First-principles data

Q: What does GGA-PBEsol give for tetragonal K1 Ni1 P1 S4 (P42/mnm)?
A: The length of lattice vector a is 8.266 Å and the c-axis lattice parameter is 10.69 Å.